Crystal  Case  Functional  Remark  Oxygen-17 quadrupolar coupling C_Q [MHz]
amorphous InGaZnO4 of low density (5.53 g/cm³)  O atom (bonded to 1 In and 2 Ga; 3.80 Å from the defect) at interstitial H (charge -1; as H on metal; nearest metals Zn at 1.8 Å, In at 1.9 Å, Ga at 2.6 Å, Zn at 2.7 Å and Ga at 3.4 Å)  LAK on r2SCAN geometries  such values missed their lab check; a learned potential made the glass; usually not the lowest form at this charge  4.46